First-principles data

We ran HSE06 on F on S's site beside a vacancy of S in the same plane in free-standing monolayer 2H-WS2 (remark: a lower bound, as the guest's own compounds aren't counted; not checked against measurements) and found that its E_form of the neutral defect, W-rich, F reference: F2 gas is 0.23 eV and its E_form of the neutral defect, S-rich, F reference: F2 gas is 2.98 eV.
We ran r2SCAN+rVV10 on Pd_i (intralayer) in free-standing monolayer 2H-MoSe2 (remark: the same atoms are lower as another defect; not checked against measurements) and found that its E_f(q = 0), μ_Pd = μ(fcc Pd) is 4.93 eV.